crystal & space group & case & theory & remark & result \\
\hline
Ga7AlAs8 & F-43m & Pt on Ga's site, an ordered alloy, on the 4a site with 4 As neighbours at a mean 2.46 Å & HSE06 & a charge may not be stable & minimum stable charge state -2 e \\
low quartz (SiO$_{2}$) & - & point defect Li$_\text{i}$, charge +1, C2 symmetry & HSE06 at r2SCAN's lattice & - & mean separation of the defect's lithium atom from 4 neighbouring oxygen atoms 1.950 Å \\
reaction Hf(cyclo[CCHCHCHCH])Cp(NH)Cl* → Hf(cyclo[CCHCHCHCH])(NH)Cl* + (Cp)* on Hf/N-terminated HfN(100) & - & - & r2SCAN+rVV10//rev-vdW-DF2 & the same calculation in rev-vdW-DF2 missed its lab check & barrier height from the adsorbed reactant to the transition state 1.50 eV \\
freestanding HfO$_{2}$ membrane with (-111) faces and 5 cation layers, derived from the monoclinic P21/c polymorph & - & with 1 HF taken up on each face per 44 Å² cell & r2SCAN+rVV10 & not checked against measurements & bond length averaged over cation layer 1 as counted from each of the two surfaces 2.119 Å; bond length averaged over cation layer 2 as counted from each of the two surfaces 2.127 Å; bond length averaged over cation layer 3 as counted from each of the two surfaces 2.125 Å \\
gas-phase reaction Pt(MeCp)(CH3)3 + SiCl$_{4}$ → Pt(MeCp)(CH3)2Cl + SiCl$_{3}$CH$_{3}$ & - & - & ωB97X-D3(BJ) & - & distance between the newly bonded Pt and Cl atoms in the first product 2.32 Å; MBO of the newly formed Pt–Cl bond in product 1 0.79; Hirshfeld stockholder charge on the first product's platinum atom 0.49 e; length of the newly formed Si–C bond in the second product 1.84 Å; Mayer bond index for the Si-C bond formed in the second product 1.18; Hirshfeld partial charge q(Si) in the second product 0.36 e \\
N_O near the a-SiO$_{2}$/a-InGaZnO$_{4}$ interface & - & 3.0 Å into the amorphous InGaZnO4 from interface 1 & r2SCAN & one site in one model; a metastable level in HSE06; the glass itself may hold the carrier; the same calculation in HSE06 missed its lab check & (0/-1) charge transition level above the a-InGaZnO$_{4}$ VBM 1.04 eV \\
InGaZnO$_{4}$ & P2/m, no. 10 & Li$_\text{Zn}$-F$_\text{i}$ complex, with its cations ordered, net spin 3 μB at charge +1 and 2 μB at charge 0, in a metastable form at charge 0 & HSE06 & the same atoms are lower as another defect & generalized coordinate change ΔQ, charge states +1/0 3.11 amu^½ Å; peak atomic displacement for the +1/0 charge-state pair 0.19 Å \\
tetragonal PbTiO3 & P4mm & Ni on Ti's site & r2SCAN with HSE06 band edges & less sure for a partly filled d or f shell; a charge may not be stable; the host's gap is unsure; this method missed its lab check & donor level (+1/0) above E$_{v}$ 0.15 eV; donor level (+1/0) below E$_{c}$ 2.90 eV; acceptor level (0/-1) above E$_{v}$ 0.24 eV; acceptor level (0/-1) below E$_{c}$ 2.81 eV \\